Calculated properties

| formula | symmetry | method | remark | ΔH_f [eV atom⁻¹] |
|---|---|---|---|---|
| AgHf | P4/nmm | r2SCAN+SOC | - | -0.11 |
| VY2O5 | C2/c | r2SCAN meta-GGA | - | -3.42 |
| NiFe3Mn | R3m | r2SCAN meta-GGA | doubtful: it includes the strain energy of another functional's geometry | 0.33 |
| Al4AuSc5 | P4/mmm | DFT (PBEsol) | - | -0.53 |
| In2B2As3Sb | Cm | MACE-MPA-0 (machine-learned potential) | doubtful: it relaxed to a cell whose proportions differ from the given one's by over 8% | 0.18 |
| Ir5Al6 | Immm | HSE06 hybrid DFT | doubtful: it includes the strain energy of another functional's geometry | -1.09 |
| Ga5PSb4 | Imm2 | r2SCAN meta-GGA | - | -0.26 |
| Cs2H4AsPO8 | C2 | HSE06 hybrid DFT | - | -1.70 |
| BaTiRhP2 | I-4m2 | DFT (PBEsol) | - | -1.13 |
| SrIrZn2 | R-3m | DFT-LDA | doubtful: it includes the strain energy of another functional's geometry | -0.25 |
| TiNbTaBa3O9 | P3m1 | r2SCAN meta-GGA | - | -3.30 |
| Os3CoV4 | Im-3m | r2SCAN meta-GGA | doubtful | -0.32 |
| Ir3RuS8 | R-3 | revTPSS | doubtful: it includes the strain energy of another functional's geometry | -0.30 |
| FeCoPd2Mn2Ni2 | P2/m | r2SCAN meta-GGA | doubtful: it includes the strain energy of another functional's geometry | 0.06 |
| GaRhLa | P-62m | r2SCAN meta-GGA | - | -0.85 |
| NbCl3Br | C2/m | OFR2 | doubtful: it includes the strain energy of another functional's geometry | -1.41 |